DFT (r2SCAN) run on rutile O2Ti in P4_2/mnm, H_i–Al_Ti center, charge state 0, C1 symmetry (remark: the perfect host has unstable modes in r2SCAN) finished: hydrogen–oxygen bond distance in the defect center = 0.976 Å, d(H···O) from the defect H to the closest acceptor it faces = 2.141 Å, mean separation of the defect's aluminum atom from 6 neighbouring oxygen atoms = 1.920 Å, total magnetic moment (spin contribution) = 0 μB
HSE06 at r²SCAN's lattice run on tetragonal OSn, H_i–Na_Sn center, charge state 0, C1 symmetry finished: hydrogen–oxygen bond distance in the defect center = 0.977 Å, mean separation of the defect's sodium atom from 3 neighbouring oxygen atoms = 2.271 Å
PBEsol at r²SCAN's lattice run on zircon (O4SiZr), H_i–Al_Si center, charge state 0, C1 symmetry finished: hydrogen–oxygen bond distance in the defect center = 1.007 Å, d(H···O) from the defect H to the closest acceptor it faces = 1.864 Å
RPBE at r²SCAN's lattice run on cubic O3Y2, O_i–H_i center, charge state +1, C1 symmetry (remark: the structure may be metastable in r2SCAN) finished: hydrogen–oxygen bond distance in the defect center = 0.996 Å, d(H···O) from the defect H to the closest acceptor it faces = 1.869 Å, bond length r(O–O) in the defect center = 1.492 Å
PBEsol at r²SCAN's lattice run on α-quartz GeO2 in P3121, Al on Ge's site next to interstitial H, charge 0, C1 symmetry finished: hydrogen–oxygen bond distance in the defect center = 1.004 Å, d(H···O) from the defect H to the closest acceptor it faces = 1.957 Å, mean separation of the defect's aluminum atom from 3 neighbouring oxygen atoms = 1.729 Å